compound, space group, functional, cell volume per atom [Å³ per atom]
CrHf₂N₄, "P6₃/mmc, hexagonal", DFT-r2SCAN, 11.5